Q: What does DFT-r2SCAN give for In<sub>2</sub>AuPdSr (P4/nmm)?
A: The 450 nm reflectance is 58 %, the 550 nm reflectance is 70 %, the 633 nm reflectance is 72 % and the 650 nm reflectance is 72 %.

Q: What does DFT-r2SCAN give for YCoGa (Pnma) (remark: metallic, and in good metals electrons carry most of the heat)?
A: The K/μ is 1.67, the compressional wave velocity is 4.67 km s⁻¹, the shear-wave speed c<sub>s</sub> is 2.70 km s⁻¹, the average acoustic velocity is 2.99 km s⁻¹, the Debye temperature is 339 K and the κ<sub>min</sub> is 0.81 W/m-K.

Task: estimate the r2SCAN+rVV10 shifted to the HSE06 gap result for NaK<sub>4</sub>I<sub>5</sub> (R-3m).
Answer: static index of refraction (electronic only) 1.75, high-frequency relative permittivity 3.06, refractive index at a wavelength of 589 nm 1.79, optical birefringence (λ → ∞) 0.002, birefringence Δn at 589 nm 0.002 and V<sub>d</sub> 27

Task: estimate the DFT-HSE06 result for Ru<sub>2</sub>MgTlO<sub>8</sub> (C2/m).
Answer: calculated E<sub>gap</sub> 0.00 eV

Task: estimate the DFT-r2SCAN result for Ba<sub>3</sub>O<sub>6</sub>P (Cm).
Answer: electron DOS effective mass 12 mₑ, effective conduction band density of states (300 K) 1.1e+21 per cm³, gap to the next-higher conduction band in the same spin channel 0.00 eV, effective hole mass 37 mₑ, valence-band density-of-states effective mass 15 mₑ and VB effective density of states at 300 K 1.4e+21 per cm³

Task: estimate the DFT-r2SCAN result for Na3Ho3SnS8 (R-3m).
Answer: average volume per atom 23.5 Å³ per atom

Task: estimate the DFT-r2SCAN result for Zr6NiGa2 (P-62m).
Answer: shear modulus 54.4 GPa, elastic modulus 141 GPa, ν 0.29, density 6.90 g/cm^3, modulus of hydrostatic compression 114 GPa and A<sub>U</sub> 0.01

Q: What does r2SCAN+rVV10 shifted to the HSE06 gap give for InIBr (C2)?
A: The direct absorption onset at α = 1 μm⁻¹ is 3.20 eV, the calculated absorption edge offset above E<sub>g</sub> is 0.48 eV, the direct absorption onset at α = 10 μm⁻¹ is 3.41 eV, the direct contribution to the absorption coefficient at 589 nm is 0.00 per μm and the ideal solar cell efficiency η (thickness L = 0.5 μm, direct absorption) is 2.3 %.

Task: estimate the DFT-r2SCAN result for Pd<sub>5</sub>Mg<sub>2</sub>P (Pbam).
Answer: hyperbolic window width 0.00 eV and mean ε2 over 800–2500 nm (interband only, no Drude term) 37

Q: What does r2SCAN + SOC give for PtNaF<sub>5</sub> (C2/c)?
A: The valence-band spin splitting Δ<sub>v</sub> is 0.00 meV, the spin-splitting parameter α of the valence band is 0.00 eV Å, the energy separation of the spin-split conduction bands is 0.00 meV and the k-linear conduction-band spin-splitting coefficient is 0.00 eV Å.

Task: estimate the DFT-HSE06 result for PtNi<sub>3</sub>Y<sub>2</sub>As<sub>4</sub> (P-4m2).
Answer: calculated band gap with SOC 0.00 eV

Q: What does DFT-r2SCAN give for TmFe4Si2 (Pnnm)?
A: The plasma energy ħω_p is 3.10 eV, the Fermi velocity v<sub>F</sub> (rms) is 3.57 ×10⁵ m/s, the bulk resistivity × electron mean free path is 20.5 ×10⁻¹⁶ Ω m², the smallest principal plasma frequency is 2.70 eV, the ħω_p (max) is 3.49 eV and the product of bulk resistivity and mean free path (ρ<sub>0λ</sub>) along the optimal axis is 17.6 ×10⁻¹⁶ Ω m².

Q: What does DFT-r2SCAN give for Ta2WBe2 (P4/mbm)?
A: The ΔE<sub>f</sub> is -0.27 eV atom⁻¹.

Q: What does DFT-r2SCAN give for Al<sub>2</sub>V<sub>8</sub>Nb (C2/m)?
A: The Al NQCC (absolute value) is 4.72 MHz and the Al NQR frequency ν<sub>NQR</sub> (highest line) is 1.39 MHz.

Q: What does DFT-r2SCAN give for Pd<sub>6</sub>Te (R-3m)?
A: The unscreened Drude plasma energy is 4.63 eV, the smallest principal Drude plasma energy ħω_p is 3.91 eV, the LSPR quality factor −ε′/ε″ (λ = 633 nm) is 0.44, the solar absorptance α<sub>s</sub> (opaque) is 35 %, the luminous transmittance of a 10 nm thick film is 27 % and the hyperbolic window width is 0.00 eV.

Task: estimate the DFT-r2SCAN result for AlCo<sub>8</sub>Ta<sub>3</sub> (P3m1).
Answer: density of states at the Fermi energy 1.06 per eV per atom

Task: estimate the DFT-r2SCAN result for Pt<sub>4</sub>TiCa<sub>2</sub>Si<sub>3</sub> (P-4m2).
Answer: total DOS at the Fermi energy calculated with SOC 0.67 per eV per atom and cohesion energy calculated with SO coupling 5.35 eV atom⁻¹

Task: estimate the r2SCAN+rVV10 result for CdHg<sub>2</sub>TeSe<sub>2</sub> (Cmc2<sub>1</sub>).
Answer: shear modulus 12.6 GPa, elastic modulus 34.8 GPa, ν 0.38, density 7.20 g/cm^3, modulus of hydrostatic compression 48.7 GPa and A<sub>U</sub> 0.34

Q: What does DFT-r2SCAN give for ZnBiF<sub>5</sub> (P2<sub>1</sub>/c)?
A: The minimum zinc–fluorine bond distance d<sub>min</sub> is 1.95 Å and the minimum bismuth–fluorine bond distance d<sub>min</sub> is 2.16 Å.

Task: estimate the DFT-r2SCAN result for GaPt<sub>2</sub>ScSr (I-4m2).
Answer: ⟨q<sub>Bader</sub>⟩(Sr) 1.40 e, ⟨q<sub>Bader</sub>⟩(Sc) 1.58 e, ⟨q<sub>Bader</sub>⟩(Pt) -1.58 e and ⟨q<sub>Bader</sub>⟩(Ga) 0.18 e

Task: estimate the r2SCAN+rVV10 result for PtI<sub>3</sub> (platinum triiodide) (C2/c).
Answer: ΔE<sub>f</sub> -0.18 eV atom⁻¹
In the lab, Pt2I6 (phase not stated) shows a formation enthalpy of -168 kJ/mol.

Task: estimate the DFT-r2SCAN result for PtNi<sub>3</sub>LaB (P6/mmm).
Answer: La-5d N(E<sub>F</sub>) per eV per La atom 0.37, La-4f N(E<sub>F</sub>) per eV per La atom 0.041, Ni-3d N(E<sub>F</sub>) per eV per Ni atom 0.37, Pt-5d N(E<sub>F</sub>) per eV per Pt atom 0.20 and B-2p N(E<sub>F</sub>) per eV per B atom 0.24

Q: What does r2SCAN+rVV10 give for CsRbTiS3 (C2/m)?
A: The stiffness coefficient c<sub>11</sub> is 34.9 GPa, the stiffness coefficient c<sub>12</sub> is 7.9 GPa, the stiffness coefficient c<sub>13</sub> is 15.5 GPa, the stiffness coefficient c<sub>22</sub> is 37.9 GPa, the stiffness coefficient c<sub>23</sub> is 8.5 GPa and the stiffness coefficient c<sub>33</sub> is 43.6 GPa.

Q: What does r2SCAN+rVV10 give for CaFrPS<sub>4</sub> (P2<sub>1</sub>/m)?
A: The electron DOS effective mass is 0.71 mₑ, the effective conduction band density of states (300 K) is 1.5e+19 per cm³, the energy of the next conduction band above the lowest one is 0.25 eV, the effective hole mass is 1.7 mₑ, the valence-band density-of-states effective mass is 4.0 mₑ and the VB effective density of states at 300 K is 2e+20 per cm³.